DFT results

Crystal	Symmetry	Method	Frequency of the most intense IR-active phonon [cm-1]	IR intensity of the most intense mode [km/mol]	Total infrared absorption intensity [km/mol]	ω$_{LO}$,max [cm-1]
tetragonal In$_2$SbP	I-42d, No. 122	r²SCAN+rVV10 and r²SCAN	288	433	1264	327
orthorhombic CdHgTe$_2$	Pnma, No. 62	r²SCAN+rVV10 and r²SCAN	128	163	446	176
monoclinic CoCa$_2$SrF$_8$	P2/m, No. 10	r²SCAN+U and HSE06	255	860	3015	464
rhombohedral CeCsS$_2$	R-3m, No. 166	r²SCAN+rVV10 and HSE06	171	1161	1470	283
rhombohedral HfSr$_4$O$_6$	R-3c, No. 167	r²SCAN	258	1676	8114	562
KNa2FeO3	Pnma	r²SCAN+U and HSE06	612	654	2942	733
trigonal PtK$_2$C$_2$	P-3m1, No. 164	r²SCAN	552	198	505	558
monoclinic P (phosphorus)	Pm, No. 6	r²SCAN+rVV10 and r²SCAN	268	3.01	15.8	469
HgGa4As4Se	R3m	r²SCAN+rVV10 and r²SCAN	263	1033	1959	283
tetragonal CoSb$_2$O$_4$	P4$_2$/m, No. 84	r²SCAN+U and PBEsol+U	569	1409	4852	709
orthorhombic ZnSrBaAs$_2$	Cmc2$_1$, No. 36	r²SCAN+rVV10 and r²SCAN	164	376	1266	209
monoclinic Lu$_2$Hf$_2$O$_7$ (lutetium hafnate)	C2/m, No. 12	r²SCAN	511	2075	9571	948
aluminate sodalite Al$_6$Ca$_4$O$_{12}$Te	-	r²SCAN	844	6357	13725	913
petalite (AlLiSi$_4$O$_{10}$)	-	r²SCAN	1066	2533	12351	1280
monoclinic Zn$_2$Si$_2$As$_3$P	C2, No. 5	r²SCAN	456	442	1863	470
monoclinic Cr$_2$OSe	P2$_1$/m, No. 11	r²SCAN and HSE06	532	715	1893	601